Calculated properties

Calculations on an O atom (bonded to 4 In; 3.27 Å from the defect) at an O vacancy holding two H (charge +2; as one H on metal and a hydroxyl; the missing O was bonded to 3 In and 1 Zn; nearest metals Zn at 1.9 Å, In at 2.1 Å, In at 2.2 Å, In at 2.4 Å and In at 3.6 Å) in amorphous oxide with a metal composition of In:Ga:Zn = 4:1:1 with DFT (r2SCAN) (remark: not checked against measurements; a learned potential made the glass; without the cell's charged background, about 0.2 eV higher per unit of positive charge; with the core hole its sign may differ) yield an initial-state O 1s core-level shift (CLS) from the mean O binding energy in the defect-free film of 0.53 eV and a defect-induced initial-state shift in the O 1s binding energy of the same atom of 0.08 eV. Calculations on ε-Au₃In (top-surface normal (101), J in the surface plane, J ⊥ [010], single crystal, p = 0, b > a setting) with r2SCAN + a Boltzmann size-effect model (remark: not checked against measurements; its bulk resistivity comes from a calculation that missed its lab check) yield an electrical resistivity at T = 295 K for a square cross-section interconnect line with 5 nm width of 31.0 micro-ohm cm, an electrical resistivity at T = 295 K for a square cross-section interconnect line with 10 nm width of 20.6 micro-ohm cm and an electrical resistivity at T = 295 K for a square cross-section interconnect line with 20 nm width of 15.6 micro-ohm cm. Calculations on the aqueous equilibrium [Mg(H2O)6]²⁺ + C2H4O7P2⁴⁻ ⇌ [Mg(C2H4O7P2)(H2O)4]²⁻ + 2 H2O (ligand, in any protonation state: 1-hydroxyethane-1,1-diphosphonate) with ωB97M-V/SMD//B3LYP-D4 with no outer waters (remark: this method missed its lab check; the method's mean absolute error on like measurements is 8.1 log units) yield a binding constant expressed as log10 K at 25 °C of 25.3 and a standard free energy of reaction (ΔG°_r, 25 °C) of -144.4 kJ mol⁻¹. Calculations on the gas-phase dissociative ionization e⁻ + MoCl3(OEt) → MoCl2(OEt) + Cl⁺ + 2 e⁻ with r2SCAN-D4//ωB97X-D3(BJ) (remark: not checked against measurements) yield a thermochemical threshold at 0 K of 16.64 eV. With DFT (PBEsol), we obtain for an B interstitial at the Σ5 (210)/[001] symmetric tilt GB in Cu3Au-type Al₃Sc (solute concentration at the boundary of 1 atom/1.12 nm²) (remark: not checked against measurements) a Rice-Wang change in work of separation per solute atom, solute at its most stable site on either fracture surface (negative if embrittling) of 0.06 eV. With ωB97M-V//r2SCAN+rVV10, we obtain for the reaction O-H* + HfCl4 → O-HfCl3* + HCl (first ligand exchange) on Si(111), with one OH on each top Si atom (in-plane supercell area 1.15 nm²) (remark: r2SCAN+rVV10 missed its lab check on barriers; the saddle covers only part of the step) an Ea (relative to the adsorbed state) of 0.32 eV, a ΔE‡ measured from the infinitely separated reactants of -0.93 eV, a reverse activation energy from an intermediate of 0.27 eV and an energetic span of the reaction path, desorption included (largest rise from any state to a later one) of 0.32 eV. Calculations on HfCl4 adsorbed on a full inhibitor layer of butylphosphonic acid (bound by BuPO3H2 + OH* → PC4H10O3* + H2O; 4.5 per nm²) on hydroxylated m-ZrO₂(1̄11) with 4.5 bridging OH/nm² (1.33 nm² supercell, gas pressure 10 Pa) with transition-state theory on ωB97M-V//r2SCAN+rVV10 (remark: not checked against measurements; the reference layer relaxed to a lower form; with estimated vibrations) yield a log10 of the equilibrium fractional coverage by the intact molecule at 250 °C, ignoring reactions of 0.0. Calculations on (ethylcyclopentadienyl)(pyrrolyl)ruthenium adsorbed on clean (0001) surface of ruthenium (in-plane cell area 1.01 nm²) with transition-state theory on optB88-vdW//r2SCAN+rVV10 (remark: not checked against measurements; crowded by its periodic images; the adsorbed molecule has a nearly broken bond) yield an Arrhenius activation energy Ea,des for desorption of the intact molecule, T = 250 °C of 3.86 eV, a 150 °C rate constant for desorption as the intact molecule, as log10(k/s⁻¹) of -27.4, a 250 °C rate constant for desorption as the intact molecule, as log10(k/s⁻¹) of -18.6, a 350 °C rate constant for desorption as the intact molecule, as log10(k/s⁻¹) of -12.6 and a 450 °C rate constant for desorption as the intact molecule, as log10(k/s⁻¹) of -8.3. With DFT (r2SCAN), we obtain for tetragonal La₂Cu₂In (space group P4/mbm, #127) (r²SCAN geometry) a mean Fermi velocity vF of 4.08 ×10⁵ m/s. Calculations on the intermediate in the aqueous cleavage of the Si-O bond of Si(OH)2-O in the ring Si(OH)2O(Si(OH)2O)2 (a cluster model of strained SiO2) by H3PO4 (3 further explicit waters, etchant at 1 mol/L, associative path; at this point: adduct) with ωB97M-V/SMD//B3LYP-D4 yield a Si(central)–O(leaving) Wiberg index of 0.66, an IAO net charge q(Si) of the central atom of 1.90 e and a partial charge on the leaving oxygen from intrinsic atomic orbital analysis of -1.03 e. With HSE06 on r2SCAN geometries, we obtain for an O atom (neighbours Ga at 1.81 Å (which has 4 O), Ga at 1.89 Å (4 O), In at 2.18 Å (6 O); 2.69 Å from the defect) at an O vacancy (charge +1; the missing O was bonded to 2 Ga and 1 Zn; nearest metals Ga at 1.8 Å, Ga at 1.8 Å, Zn at 2.2 Å, Ga at 3.2 Å and In at 3.4 Å) in low-density a-InGaZnO₄ model with ρ = 5.24 g·cm⁻³ (remark: not checked against measurements; a learned potential made the glass; this form is never the stable one in HSE06) an oxygen-17 isotropic hyperfine coupling (HFC) of -51.5 MHz, a principal ¹⁷O hyperfine coupling constant of smallest magnitude of -39.8 MHz, a ¹⁷O hyperfine principal value (intermediate in magnitude) of -40.0 MHz and a largest-magnitude principal value of the ¹⁷O hyperfine tensor of -74.9 MHz. With ωB97M-V//ωB97X-D3(BJ), we obtain for the reaction HfOCl₂⁺(g) → HfOCl⁺(g) + Cl(g) (remark: not checked against measurements) a ΔE of dissociation at 0 K of 2.39 eV.